First-principles data

We ran PBEsol on r²SCAN geometries on Li replacing Hf at the I2 fault, (0001) plane, in Hf (hafnium metal) (P6₃/mmc) (remark: not checked against measurements) and found that its segregation energy (on the site nearest the fault plane, negative if bound) is -0.052 eV.
We ran r²SCAN-D4//ωB97X-D3(BJ) on the gas-phase ion-pair formation e⁻ + SiHMeCl → SiHMe⁺ + Cl⁻ + e⁻ (remark: not checked against measurements) and found that its thermochemical threshold energy at 0 K is 8.60 eV.
We ran RPBE on rescaled PBEsol geometries on a free-standing 1.84 nm thick (100) film of CoAl (Pm-3m) (13 atomic layers, both faces Al-terminated, 300 K, current along [011]) (remark: not checked against measurements) and found that its ballistic conductance per width is 12.0 G₀/nm, its ballistic conductance per cross-sectional area is 0.496 ×10¹⁵ S/m², its ratio to the bulk's ballistic conductance per area is 1.18, its ratio to the bulk's conductivity (at the same constant relaxation time) is 1.18 and its share of the ballistic conductance in the majority spin channel is 75 %.
When BHCl₂ on Mo(321) is calculated with RPBE//rev-vdW-DF2 (remark: the same calculation in rev-vdW-DF2 missed its lab check on binding energies; some starts fell apart, so it may be short-lived), the harmonic free energy of adsorption at 10 Pa (200 °C) is -0.13 eV, the harmonic free energy of adsorption at 10 Pa (300 °C) is 0.13 eV and the harmonic free energy of adsorption at 10 Pa (400 °C) is 0.39 eV.
When the reaction Ru(PhEt)(chd)* → Ru(PhEt)* + chd* on Ru(0001) precovered with 1.3 PhEt per nm² (1.59 nm² cell, PhEt: ethylbenzene, chd: 1,3-cyclohexadiene) is calculated with harmonic transition-state theory on optB88-vdW//rev-vdW-DF2 (remark: the same calculation in rev-vdW-DF2 missed its lab check on clean surfaces' barriers; the path may rise further; only an estimate, as no saddle converged; may be too fast, as any rise to the separated fragments isn't counted), the log10 of the forward rate constant in s⁻¹ (200 °C) is 3.1, the log10 of the forward rate constant in s⁻¹ (300 °C) is 4.6 and the log10 of the forward rate constant in s⁻¹ (400 °C) is 5.8.
We ran r²SCAN + a Boltzmann-Landauer line model on a polycrystalline fcc iridium wire with 1 nm of insulating liner (depth-to-width ratio 2, at 295 K, specularity p = 0, grain length equal to conductor width) (remark: not checked against measurements; some of the line model's inputs missed their lab checks; the comparison may favor copper; the functionals differ widely on the bulk resistivity) and found that its ratio of its resistance to that of a Cu line with a 2 nm liner (10 nm wide trench) is 0.940, its ratio of its resistance to that of a Cu line with a 2 nm liner (20 nm wide trench) is 1.45 and its ratio of its resistance to that of a Cu line with a 2 nm liner (50 nm wide trench) is 2.00.
When a free-standing ZrO₂ slab (parent phase: polar orthorhombic Pca21, orientation: (100), cation layers: 8) (polar axis along c, 2 H₂O adsorbed on each surface per 26 Å² cell) is calculated with r²SCAN+rVV10 (remark: not checked against measurements), the mean bond length in cation layer 1 (counted from the surface, mean of both faces) is 2.141 Å, the mean bond length in cation layer 2 (counted from the surface, mean of both faces) is 2.144 Å, the mean bond length in cation layer 3 (counted from the surface, mean of both faces) is 2.146 Å and the mean bond length in cation layer 4 (counted from the surface, mean of both faces) is 2.147 Å.
We ran ωB97M-V/SMD//B3LYP-D4 on the aqueous cleavage of the Si-O bond of Si(CH3)2(OSi(CH3)3)-OSi(CH3)3 by acid hydrolysis with H3O⁺ (reactants plus 3 explicit H2O, etchant conc. 1 M, direct non-adduct route) (remark: this method missed its lab check; the vibrations don't confirm a saddle; probably too high, as the hydronium must stay beside the bond) and found that its Gibbs energy of the transition state relative to the separated reactants (Si-O forms, Si-O breaks and H transfer, 25 °C) is 87.5 kJ/mol.
When gaseous FeI (name: iron monoiodide) is calculated with PBE0-D3(BJ)//ωB97X-D3(BJ) (remark: a ground state's spin is unsure), the electronic energy of the quartet relative to the sextet is 0.10 eV.
When a free-standing (111) film of 3 cation layers cut from polar orthorhombic (Pca21) Hf0.5Zr0.5O2 (polar axis c, Hf and Zr in alternate planes, with 4 H2O taken up on each face and 1 × (H⁺ taken off on the positive face and H⁺ added on the negative face) per 45 Å² cell) is calculated with r²SCAN+rVV10 (remark: the same calculation in HSE06 missed its lab check; some molecules are loosely bound and turn easily; sensitive to the arrangement of H; the k-mesh can miss a band edge), the ionisation energy (from the bulk band edge, polarization's positive face) is 6.23 eV and the ionisation energy (from the bulk band edge, polarization's negative face) is 5.38 eV.
We ran r²SCAN on an O atom (bonded to 2 Ga and 1 Zn; 3.32 Å from the defect) at interstitial H (charge +1; as a hydroxyl; nearest metals Ga at 2.5 Å, Zn at 2.5 Å, In at 3.0 Å, Ga at 3.4 Å and In at 3.4 Å) in non-crystalline In–Ga–Zn oxide with [In]:[Ga]:[Zn] = 1:4:1 (remark: such values missed their lab check; a learned potential made the glass) and found that its quadrupole coupling C_Q of ¹⁷O is 6.51 MHz and its field-gradient asymmetry η is 0.65.
When an arsenic atom occupying a cadmium lattice site (As_Cd) in hawleyite (cadmium monosulfide) is calculated with r²SCAN with HSE06 band edges (remark: a further charge may be stable), the lowest stable charge is 0.00 e.
When the reaction AlH3I* → AlH2I* + H* on Al-terminated Al3Ti(110) is calculated with rev-vdW-DF2, the Al-H distance in the transition state (breaking bond) is 2.10 Å, the magnitude of the transition state's imaginary frequency (rigid slab) is 210 cm-1, the net Bader charge on the adsorbate in the transition state is -1.63 e and the zero-point correction to the forward barrier is -0.06 eV.
We ran TASK on r²SCAN geometries on SiGe (F-43m) at a substitutional Al doping level of 2.2×10²⁰ cm⁻³ (Si-site dopant fraction x = 0.926%) (ordered alloy, neutral dopants in a periodic supercell, undoped r2SCAN lattice parameters, without SOC) (remark: the same calculation in HSE06 missed its lab check) and found that its optical effective mass of the holes is 0.268 m_e and its unscreened plasma energy is 1.06 eV.
We ran HSE06 on Pt3Tl2 (P63/mmc) (r2SCAN structure) and found that its product ρλ of resistivity and mean free path (constant mean free path, along a) is 90.0 ×10⁻¹⁶ Ω m², its product ρλ of resistivity and mean free path (constant mean free path, along c) is 101 ×10⁻¹⁶ Ω m² and its product ρλ of resistivity and mean free path (constant mean free path, from the conductivity's mean over directions) is 93.5 ×10⁻¹⁶ Ω m².
When (001)-oriented polar orthorhombic HfO₂ (space group Pca2_1) between short-circuited (110)-oriented tungsten electrodes (8 cation layers thick, bcc W strained to match the film, single domain with abrupt interfaces, polarization relative to cubic fluorite) is calculated with r²SCAN+rVV10 (remark: the same calculation in HSE06 missed its lab check), the electron barrier (interface that the polarization points away from) is 1.95 eV, the electron barrier (interface that the polarization points toward) is 2.24 eV, the hole barrier (interface that the polarization points away from) is 3.04 eV and the hole barrier (interface that the polarization points toward) is 2.75 eV.
When a short-circuited Al(111)/wurtzite GaN(0001)/Al(111) capacitor (8 cation planes thick, fcc Al strained to fit the film, single domain) is calculated with LDA on r²SCAN+rVV10 geometries (remark: the same calculation in r2SCAN+rVV10 missed its lab check; an electrode reconstructed; an interface reacted; sensitive to the k-mesh; includes any change in the interface's bonding), the change in the electron barrier on polarization switching (pointing away from the electrode minus toward it) is -0.13 eV.
When gaseous VOBr2⁻ (triplet, anion of: dibromooxovanadium) is calculated with PBE0-D3(BJ)//ωB97X-D3(BJ) (remark: the singlet is spin-contaminated, so the true gap is probably about twice this), the electronic energy of the singlet relative to the triplet is 0.33 eV.
We ran HSE06 on an oxygen divacancy (V_O–V_O) in sapphire (aluminum(III) oxide) (charge +1, spin 1/2, about Ci symmetry, nucleus: O with 4 Al at 1.85 to 2.00 Å, 1.95 Å from the atom with the most spin, mean of 2 alike) and found that its principal ¹⁷O hyperfine value (smallest in size) is -18.3 MHz, its principal ¹⁷O hyperfine value (middle in size) is -18.4 MHz, its principal ¹⁷O hyperfine value (largest in size) is -28.9 MHz and its core-polarization part of the isotropic ¹⁷O hyperfine coupling is 2.42 MHz.
When a free-standing (-111) slab of monoclinic (P21/c) HfO₂ with 6 cation layers (clean film with 2 Lu on the Hf sublattice and 1 O vacancy per cell (A = 44 Å²), Lu in the second-outermost cation layer) is calculated with LDA on r²SCAN+rVV10 geometries (remark: not checked against measurements), the solution energy (taking up bixbyite Lu2O3 and giving off monoclinic HfO2) is 0.483 eV per Lu and the change on doping in the vacuum-level step (face near the dopants minus far face) is -0.16 eV.
We ran r²SCAN+rVV10 on the reaction Si-OH + H2 → Si-H + H2O of one molecule with one Si-OH bond in amorphous Si₃₆O₇₅H₆ cell representing SiO₂ with one OH per six silicon atoms (for cleavage of one 1.6 Å bond chosen for its low final-state energy, with attack on Si bound to 4 O and the leaving-group O joining 1 H and 1 Si at 118°) (remark: barely checked against measurements; the glass is a bond-switching model; probably about 0.2 eV too low, to judge by coupled cluster on molecules; the highest of 2 saddles) and found that its transition-state energy (relative to the free gas and the empty glass) is 2.37 eV and its activation barrier (from the molecule's lowest state beside the bond) is 2.49 eV.
When (001)-oriented polar orthorhombic ZrO₂ (space group Pca2_1) between short-circuited (110)-oriented tungsten electrodes (8 cation layers thick, bcc W strained to match the film, single domain with abrupt interfaces, polarization relative to cubic fluorite) is calculated with TASK on r²SCAN+rVV10 geometries (remark: not checked against measurements), the out-of-plane electric field in the film (negative if it opposes the polarization) is 0.9 MV/cm.
We ran HSE06 on r²SCAN geometries on an O atom (bonded to 1 In and 2 Zn; 2.81 Å from the defect) at an O vacancy (charge +2; the missing O was bonded to 3 In and 1 Zn; nearest metals Zn at 1.9 Å, In at 2.3 Å, In at 2.6 Å, In at 2.7 Å and In at 3.2 Å) in amorphous In-Zn oxide (In:Zn = 2:1) (remark: such values missed their lab check; a learned potential made the glass) and found that its quadrupole coupling C_Q of ¹⁷O is 6.12 MHz.
We ran r²SCAN+rVV10//rev-vdW-DF2 on Si₂H₆ adsorbed on the (111) face of rhodium with an existing adlayer of 1.9 acac/nm² (1.57 nm² cell, acac: acetylacetonate) (remark: the same calculation in rev-vdW-DF2 missed its lab check on clean surfaces; an adsorbed state may be short-lived; only a state on top of the layer, and a chemisorbed one may have been missed; it may split as it lands; the slab's lower magnetic state isn't used) and found that its adsorption energy (negative if bound) is -0.30 eV.
When an O atom (bonded to 1 H at 0.96 Å and 1 Al at 1.76 Å with an angle of 114°; 1.1 Å into the amorphous Al2O3 from the interface) in a stack of amorphous Al2O3 on monolayer WSe2 is calculated with PBEsol ΔSCF on HSE06+D3(BJ) geometries (remark: atoms' shifts narrowly missed their lab check; one small model of the interface), the core-level O 1s binding-energy shift (relative to the mean line inside the amorphous Al2O3) is -0.27 eV, the initial-state part of the O 1s shift (relative to the mean line inside the amorphous Al2O3) is -0.37 eV and the final-state (screening) part of the O 1s shift (relative to the mean line inside the amorphous Al2O3) is 0.10 eV.
We ran HSE06 on r²SCAN geometries on a Ga atom (bonded to 4 O; 2.47 Å from the defect) at interstitial H (charge +1; as a hydroxyl; nearest metals Ga at 2.5 Å, Ga at 2.6 Å, Zn at 2.6 Å, In at 2.7 Å and Ga at 2.9 Å) in low-density a-InGaZnO₄ (ρ = 5.24 g/cm³) (remark: such values missed their lab check; a learned potential made the glass) and found that its quadrupole coupling C_Q of ⁷¹Ga is 13.0 MHz.
We ran HSE06 on an arsenic atom occupying a silicon lattice site adjacent to interstitial fluorine (As_Si–Fᵢ) in α-quartz silicon(IV) oxide (P3₂21) (charge -1, spin 1/2, about C1 symmetry, nucleus: O with 1 Si at 1.60 Å and 1 As at 1.86 Å, 1.86 Å from the atom with the most spin) (remark: this charge is never the stable one) and found that its net p spin on the atom (in its PAW sphere) is 0.104 electrons.
When an S atom (bonded to H and C) of gaseous methanethiol (MeSH) (isolated-molecule calculation) is calculated with HSE06 ΔSCF on r²SCAN+rVV10 geometries, the core-level S 2p3/2 binding energy (from the vacuum level, calibrated to one measured line) is 169.47 eV and the core-level S 2p3/2 binding-energy shift (relative to S bonded to 2 H in gaseous H2S) is -0.73 eV.
We ran r²SCAN + T-matrix and Boltzmann transport on Cr on Ge's site in zinc-blende GeSi (F-43m) (ordered model, neutral, 2 unpaired electrons, 1e20 defects/cm³) (remark: this method missed its lab check; leaves out scattering by the defect's spin or reorientation; the real, disordered material conducts heat much less well) and found that its reduction of the lattice thermal conductivity at 300 K is 56 % and its added thermal resistivity at 300 K is 10 m K/kW.
We ran r²SCAN+rVV10 on EtI adsorbed on amorphous Si3N4 with 4.3 NH2 and 4.3 NH per nm² (adsorbed without dissociation, 0.86/nm²) (remark: one small patch, and a learned potential made the glass; the surface is metastable, as it has a lower form) and found that its deformation energy of the surface is 0.03 eV, its deformation energy of the adsorbate is 0.00 eV, its interaction energy of the deformed adsorbate and surface is -0.59 eV and its nonlocal dispersion term of the adsorption energy is -0.31 eV.
When the reaction Ni(tmeda)Cl2* + SiH3* → Ni(tmeda)Cl* + SiH3Cl* on Ni-terminated δ-Ni2Si(100) (axes b < a < c) (tmeda: tetramethylethylenediamine) is calculated with harmonic transition-state theory on r²SCAN+rVV10//rev-vdW-DF2 (remark: the same calculation in rev-vdW-DF2 missed its lab check on barriers), the log10 of the forward rate constant in s⁻¹ (200 °C, per site at unit coverages) is 1.7, the log10 of the forward rate constant in s⁻¹ (300 °C, per site at unit coverages) is 3.8, the log10 of the forward rate constant in s⁻¹ (400 °C, per site at unit coverages) is 5.3 and the log10 of the backward rate constant in s⁻¹ (300 °C, per site at unit coverages) is -3.5.
When an isolated 0.41 nm thick (111) slab of Cu (copper) (Fm-3m) (2 monolayers, 300 K, transport along [10-1]) is calculated with RPBE on rescaled r²SCAN geometries (remark: not checked against measurements), the ballistic conductance per width (Fermi level shifted by -0.2 eV) is 6.05 G₀/nm, the ballistic conductance per width (Fermi level shifted by -0.1 eV) is 6.60 G₀/nm, the ballistic conductance per width (Fermi level shifted by +0.1 eV) is 6.85 G₀/nm and the ballistic conductance per width (Fermi level shifted by +0.2 eV) is 6.93 G₀/nm.